First-principles data

binary-encounter-Bethe (BEB) theory on Hartree-Fock orbitals with an ωB97M-V threshold gives gaseous GaS (name: gallium monosulfide) (remark: not checked against measurements) a total ionization cross section at an incident electron energy of 10 eV of 0.199 Å², a total ionization cross section at an incident electron energy of 12 eV of 1.15 Å², a total ionization cross section at an incident electron energy of 15 eV of 2.62 Å², a total ionization cross section at an incident electron energy of 20 eV of 4.48 Å², a total ionization cross section at an incident electron energy of 30 eV of 6.40 Å² and a total ionization cross section at an incident electron energy of 50 eV of 7.50 Å². binary-encounter-Bethe (BEB) theory on Hartree-Fock orbitals with an ωB97M-V threshold predicts that gaseous Ti(tBu)Cl3 (name: (tert-butyl)trichlorotitanium) (remark: not checked against measurements; Hartree-Fock's electronic state may differ from DFT's) has a total ionization cross section at an incident electron energy of 10 eV of 0.0828 Å², a total ionization cross section at an incident electron energy of 12 eV of 0.326 Å², a total ionization cross section at an incident electron energy of 15 eV of 1.99 Å², a total ionization cross section at an incident electron energy of 20 eV of 7.13 Å², a total ionization cross section at an incident electron energy of 30 eV of 14.5 Å² and a total ionization cross section at an incident electron energy of 50 eV of 20.6 Å². binary-encounter-Bethe (BEB) theory on Hartree-Fock orbitals with an ωB97M-V threshold predicts that gaseous (CH2SiH2)2 (name: 1,3-disilacyclobutane) (remark: not checked against measurements) has a total ionization cross section at an incident electron energy of 10 eV of 0.0296 Å², a total ionization cross section at an incident electron energy of 12 eV of 0.439 Å², a total ionization cross section at an incident electron energy of 15 eV of 1.98 Å², a total ionization cross section at an incident electron energy of 20 eV of 5.13 Å², a total ionization cross section at an incident electron energy of 30 eV of 9.52 Å² and a total ionization cross section at an incident electron energy of 50 eV of 12.6 Å².